L12-ordered PtFe$_3$; DFT (PBE); magnetization M 2.1 μB per atom [experimental value: saturation moment per atom 2.2 μB (Cu3Au (L1_2) type, ordered, extrapolated to 0 K, magnetization)]
Fe$_3$LaSi$_2$ (P6/mmm), spins ferromagnetic; DFT (LDA); magnetization M 0.5 μB per atom
Li4TaIr3O8 (R-3m); DFT (PBEsol) (remark: doubtful); magnetization M 0.1 μB per atom
VTaAs2Br2, sheet, -0.5% biaxial strain in its plane; DFT (PBEsol); magnetization M 0.2 μB per atom
Pt$_3$Co$_3$Fe$_2$ (P4mm), +1% uniaxial strain along [100]; DFT (PBEsol); magnetization M 1.5 μB per atom
hexagonal FeCsF$_3$ (P6$_3$/mmc); DFT (r2SCAN); magnetization M 0.5 μB per atom [experimental value: saturation moment per atom 0.28 μB (6H)]
TiLa$_3$O$_6$ (P-62m); WC; magnetization M 0.1 μB per atom
AlFe$_2$Nb (Fm-3m), on the lattice of VFe2Al; DFT (PBEsol); magnetization M 0.0 μB per atom